Simulation summary

| Crystal | Space group | Theory | Net magnetic moment [μB/atom] |
|---|---|---|---|
| HgLi2S6SnZn2 | P-4 | DFT (r2SCAN) | 0.00 |
| Pt2PbTe (platinum lead telluride) | R3m | DFT (r2SCAN) | 0.00 |
| Cs-Cu-Au compound CsCuAu4 | Cmmm | DFT (r2SCAN) | 0.00 |
| AlLiN4Si2 | Pc | hybrid DFT (HSE06) | 0.00 |
| Hf2WB6 | R-3m | DFT (r2SCAN) | 0.00 |
| C51O | R3 | HSEsol | 0.00 |
| ScZr3C4 (scandium zirconium carbide) | I4/mmm | DFT (r2SCAN) | 0.00 |
| MgBe2F6 (magnesium beryllium fluoride) | C2 | DFT (r2SCAN) | 0.00 |